Simulation summary

Sr$_2$Zn$_3$AlSn$_4$ [No. 115] / r²SCAN / K$_0$ 53 GPa
Ti$_4$MnCu$_3$ [No. 123] / r²SCAN / K$_0$ 149 GPa
ordered SrIn$_{0.8}$Ga$_{0.2}$ [No. 123] / r²SCAN / K$_0$ 31 GPa
Zr3Zn3O [Fd-3m] / r²SCAN / K$_0$ 134 GPa
Sr2IrPt3Al4 [P-4m2] / r²SCAN / K$_0$ 111 GPa
Ba$_3$Ru$_4$Ga$_4$ [No. 217] / r²SCAN / K$_0$ 71 GPa
MnRh$_6$Al$_5$ [No. 65] / r²SCAN / K$_0$ 209 GPa
Ni$_4$Sb$_3$Se$_5$ [No. 146] / r²SCAN / K$_0$ 97 GPa
Sr3Mn2WO9 [P-3m1] / r2SCAN+U / K$_0$ 159 GPa
Rh$_3$IrB$_3$ [No. 148] / r²SCAN / K$_0$ 245 GPa
C12H12N2O3S [P-1] / r2SCAN+rVV10 / K$_0$ 14 GPa
ZrTi$_4$Rh [No. 12] / r²SCAN / K$_0$ 127 GPa
copper germanium selenide [No. 36] / r²SCAN / K$_0$ 67 GPa
SrSn$_2$ [No. 166] / r²SCAN / K$_0$ 38 GPa
VMnAl [No. 107] / r²SCAN / K$_0$ 103 GPa
Ba$_3$Pd$_2$Sb$_4$ [No. 12] / r2SCAN+rVV10 / K$_0$ 49 GPa